Calculated properties

crystal	symmetry	system	functional	result
Nb6PtAg	Pm-3	Au substituting for Pt, 1 in 4	AM05	DOS within ~0.4 eV of EF 1.097 states/eV per atom
tetragonal Ba2ZnGa4Ge3	P-4m2	-	HISS	DOS within ~0.4 eV of EF 0.217 states/eV per atom
monoclinic Sc6GeTe5	C2/m	-	r2SCAN	DOS within ~0.4 eV of EF 0.550 states/eV per atom
Ta3Nb2Mo2P7	P3m1	Zr substituting for Nb (site 2 of 2), 1 in 6	PBEsol	DOS within ~0.4 eV of EF 0.341 states/eV per atom
tetragonal Nb2PtPd9	P4/mmm	Au atom occupying a Pd lattice site (site 3 of 4), site fraction 1/18	AM05	DOS within ~0.4 eV of EF 0.624 states/eV per atom
tetragonal Ti8RuIr15Al8	I-4m2	-	vdW-DF-cx	DOS within ~0.4 eV of EF 0.277 states/eV per atom
tetragonal TiCu3Zn4	P4/mmm	neutral vacant Zn site, 32-atom host supercell	HSE06	DOS within ~0.4 eV of EF 0.406 states/eV per atom
AlB2-type VB2	P6/mmm	W atom occupying a vanadium lattice site, site fraction 1/8	BEEF-vdW	DOS within ~0.4 eV of EF 0.417 states/eV per atom
Sn2GeSi	Ama2	neutral Si-on-Ge antisite, 32-atom cell	PBEsol	DOS within ~0.4 eV of EF 0.157 states/eV per atom
hexagonal CaLaPt4In2	P-6m2	Ag atom occupying a Pt lattice site (next to 3 Ca, 3 In, 1 La and 4 Pt), site fraction 1/16	vdW-DF3-opt2	DOS within ~0.4 eV of EF 0.454 states/eV per atom
rhombohedral SrHfP2	R3m	-	LDA	DOS within ~0.4 eV of EF 0.201 states/eV per atom
tetragonal FeAl3Si2	I4cm	-	HSE06	DOS within ~0.4 eV of EF 0.177 states/eV per atom
TaWSe3Te	Imm2	neutral Te-on-Se antisite (site 2 of 3), 24-atom cell	LDA	DOS within ~0.4 eV of EF 0.494 states/eV per atom
L21 NbRu2Al	-	Ag atom occupying an Al lattice site, 25% Ag-doped	PBEsol	DOS within ~0.4 eV of EF 0.548 states/eV per atom
monoclinic Mn2CoNi	C2/m	-	r2SCAN	DOS within ~0.4 eV of EF 1.248 states/eV per atom; shear modulus (VRH average) 139.1 GPa; Hill-averaged Young's modulus 360.3 GPa; ω_max(Γ) of the simulation cell 326.7 cm⁻¹; polycrystalline Poisson's ratio ν (Hill average) 0.295; polycrystalline longitudinal elastic wave velocity vl 7.182 km/s
rhombohedral HfZrTi2N4	R-3m	neutral vacant N site (next to 3 Ti and 3 Zr), 32-atom host supercell	PBEsol	DOS within ~0.4 eV of EF 0.386 states/eV per atom